{"formula": "β-MoGe2", "sg": "I4/mmm, #139", "case": "Lu_Mo, 1 in 9", "xc": "rev-vdW-DF2", "remark": "doubtful: it includes the strain energy of another functional's geometry", "energy of substitution [eV]": -0.35}
{"formula": "In4NP2As", "sg": "Pm", "case": "Si substituting for As, 1 in 4", "xc": "r2SCAN+rVV10", "energy of substitution [eV]": 1.75}